Simulation summary

We ran rev-vdW-DF2 with spin-orbit coupling on a 3-layer stack of BN in Ab Bc Ab stacking (anion positions in capital letters, lowest atomic plane first) (remark: not checked against measurements) and found that its mean electrostatic potential at the atomic positions in layer 2 referenced to that in layer 1 (bottom layer counted first) is 155.0 mV and its mean electrostatic potential at the atomic positions in layer 3 referenced to that in layer 2 (bottom layer counted first) is -155.0 mV. We ran optB86b-vdW on a 6-layer WSe2 slab with the stacking sequence AbA BcB CaC AbA BcB CaC (anion positions in capital letters, lowest atomic plane first) (remark: not checked against measurements) and found that its mean electrostatic potential at the atomic positions in layer 2 referenced to that in layer 1 (bottom layer counted first) is -41.1 mV, its mean electrostatic potential at the atomic positions in layer 3 referenced to that in layer 2 (bottom layer counted first) is -50.8 mV, its mean electrostatic potential at the atomic positions in layer 4 referenced to that in layer 3 (bottom layer counted first) is -50.7 mV, its mean electrostatic potential at the atomic positions in layer 5 referenced to that in layer 4 (bottom layer counted first) is -50.9 mV and its mean electrostatic potential at the atomic positions in layer 6 referenced to that in layer 5 (bottom layer counted first) is -58.6 mV. When a 5-layer stack of WS2 in AbA CaC AbA BaB AbA stacking (anion positions in capital letters, lowest atomic plane first) is calculated with r²SCAN+rVV10 (remark: not checked against measurements), the mean electrostatic potential at the atomic positions in layer 2 referenced to that in layer 1 (bottom layer counted first) is 60.9 mV, the net electron transfer from layer 1 to the overlying layer 2 is -1.75 ×10¹² cm⁻², the mean electrostatic potential at the atomic positions in layer 3 referenced to that in layer 2 (bottom layer counted first) is -55.0 mV, the net electron transfer from layer 2 to the overlying layer 3 is 1.73 ×10¹² cm⁻², the mean electrostatic potential at the atomic positions in layer 4 referenced to that in layer 3 (bottom layer counted first) is -0.9 mV and the net electron transfer from layer 3 to the overlying layer 4 is -0.02 ×10¹² cm⁻². When a 3-layer stack of InSe in AbbA CaaC AbbA stacking (anion positions in capital letters, lowest atomic plane first) is calculated with optB86b-vdW (remark: not checked against measurements), the mean electrostatic potential at the atomic positions in layer 2 referenced to that in layer 1 (bottom layer counted first) is 28.1 mV and the mean electrostatic potential at the atomic positions in layer 3 referenced to that in layer 2 (bottom layer counted first) is -28.1 mV. We ran rev-vdW-DF2 on few-layer MoS2 (4 layers, stacking order AbA CaC AbA BaB) (anion positions in capital letters, lowest atomic plane first) (remark: not checked against measurements) and found that its mean electrostatic potential at the atomic positions in layer 2 referenced to that in layer 1 (bottom layer counted first) is 70.1 mV, its mean electrostatic potential at the atomic positions in layer 3 referenced to that in layer 2 (bottom layer counted first) is -62.0 mV and its mean electrostatic potential at the atomic positions in layer 4 referenced to that in layer 3 (bottom layer counted first) is -10.3 mV. When 3L MoSe2 (AbA/BcB/AbA) (anion positions in capital letters, lowest atomic plane first) is calculated with rev-vdW-DF2 (remark: not checked against measurements), the mean electrostatic potential at the atomic positions in layer 2 referenced to that in layer 1 (bottom layer counted first) is -40.4 mV and the mean electrostatic potential at the atomic positions in layer 3 referenced to that in layer 2 (bottom layer counted first) is 40.4 mV.